When C on O's site next to Ca on Ga's site in β-Ga2O3 (C2/m) (charge 0, spin 1/2, on the O site with 3 Ga at a mean 1.91 Å and the Ga site with 6 O at a mean 2.00 Å, about C1 symmetry, nucleus: Ca with 5 O at 2.16 to 2.34 Å and 1 C at 2.58 Å, part of the defect, 2.58 Å from the atom with the most spin) is calculated with r²SCAN on HSE06 geometries, the quadrupole coupling constant e²qQ/h of ⁴³Ca is -5.41 MHz and the N↑ − N↓ in the atom's Voronoi cell is 0.038 electrons.
When gaseous CHF2Br (name: bromodifluoromethane) is calculated with binary-encounter-Bethe (BEB) theory on G0W0 levels//ωB97X-D3(BJ) (remark: this method missed its lab check), the maximum of the total ionization cross section σ_ion(E) for electron collisions is 8.11 Å².
We ran r²SCAN with semicore states on an O atom (bonded to 2 In and 2 Zn at 1.97 to 2.28 Å) in amorphous In-Zn oxide (In:Zn = 5:1) (defect-free, quenched sample 4) (remark: such values missed their lab check; a learned potential made the glass; the sign means little, as η is near 1) and found that its nuclear quadrupole coupling constant C_Q of ¹⁷O is -3.08 MHz.
We ran DFT-r2SCAN on Au on Ge's site at the 30° Shockley partial in Ge (Fd-3m) (Burgers vector 1/6⟨112⟩, line along ⟨110⟩, glide plane (111), core structure: glide set, with its core atoms paired along the line, one defect per 16.1 Å of line) and found that its shortest interatomic distance from Au in the bulk crystal (charge state -1) is 2.45 Å and its Löwdin charge of Au in the bulk, charge state -1 is 0.72 e.
We ran DFT-r2SCAN on a self-supporting film (orientation (010), thickness 0.62 nm) of titanium disilicide (TiSi2) (Fddd) (a < b < c, 9 atomic layers thick, both surfaces Si-terminated and cut 0.72 Å above the next Ti layer, ordered F adlayer of 4.9 atoms/nm² on the top surface) (remark: not checked against measurements) and found that its adsorption energy per F atom relative to ½ F2 (negative = bound, no ZPE) is -4.45 eV.
When N2H4 on EtCp-precovered Ir(111) (1.2 EtCp/nm²) (1.61 nm² of surface per periodic cell) is calculated with r²SCAN+rVV10//rev-vdW-DF2 (remark: the same calculation in rev-vdW-DF2 missed its lab check on clean surfaces), the adsorption energy E_ads (negative = bound) is -1.59 eV.
When an O atom (bonded to 1 Zn at 1.96 Å, 2 In at 2.10 to 2.16 Å and 1 Ga at 2.14 Å; 5.0 Å from the defect's centre; 6.8 Å into the amorphous In3GaZn2O8 from the interface) at an O vacancy (charge +2; 6.8 Å into the amorphous In3GaZn2O8 from the interface) in a stack of non-crystalline Al2O3 layer over a non-crystalline In3GaZn2O8 underlayer is calculated with DFT-HSE06 (remark: one small model of the interface; includes a wider rearrangement of the stack; an unsure alignment), the q_O (IAO, ground state) is -0.90 e.
When gadolinium-doped Hf0.75Zr0.25O2 in the polar Pca2_1 phase, Gd on 12.5% of cation sites with compensating V_O on 3.12% of O sites (zero stress, single Hf21Zr7Gd4O62 SQS cell, homogeneous polarization switching with polar and spacer layers interchanged) is calculated with DFT-PBEsol (remark: the same calculation in r2SCAN+rVV10 missed its lab check; real films switch at far lower fields), the intrinsic coercive field from max. dE/dP along the path, forward switching is 8.2 MV/cm and the intrinsic coercive field from max. dE/dP along the path, backward switching is 1.1 MV/cm.
We ran optB88-vdW//rev-vdW-DF2 on Mo(PF3)4(ads) on β-Mo2N(001) (Mo/N-term.) (remark: the same calculation in rev-vdW-DF2 missed its lab check; some starts fell apart, so it may be short-lived) and found that its E_form using solid Mo and HF, PH3 and H2 gases as references is -10.75 eV.
When the reaction Ti-O + CH3OH → Ti-OCH3 + H-O of one molecule with one Ti-O bond in vitreous TiO2 (attack at the Ti of one TiO6 unit, 1.97 Å bond taken as typical, leaving O shared by 3 Ti at 102° and 145° to this bond) is calculated with PBE0-D3(BJ) on r²SCAN+rVV10 geometries (remark: a learned potential made the glass; the attacked bond doesn't fully break), the calculated electronic gap of the cell at k = 0 in the transition state (TS) is 4.66 eV and the calculated supercell band gap at Γ in the product state is 4.63 eV.
When rhodium aluminide (RhAl) (Pm-3m) ([100] tensile deformation with full transverse and shear relaxation) is calculated with DFT-r2SCAN, the volume change at 15% tensile strain is 4.6 %, the volume change at 17.5% tensile strain is 5.5 %, the volume change at 20% tensile strain is 6.4 %, the volume change at 22.5% tensile strain is 7.4 % and the volume change at 25% tensile strain is 8.2 %.
We ran DFT-HSE06 on the phosphorus-hydrogen pair (P_Si–H_i) in beta-silicon carbide (3C polytype, charge +1, spin 1/2, about C3v symmetry, nucleus: C with 1 H at 1.09 Å and 3 Si at 1.86 Å, 2.82 Å from the atom with the most spin) (remark: this charge is never the stable one) and found that its isotropic ¹³C hyperfine coupling constant is 39.0 MHz, its anisotropic ¹³C HFC A_aniso (A∥ = A_iso + 2A_aniso) is 6.23 MHz, its N↑ − N↓ in the atom's Voronoi cell is 0.047 electrons, its PAW-sphere s spin population of the atom is 0.006 electrons and its p-orbital spin population in the atom's PAW sphere is 0.034 electrons.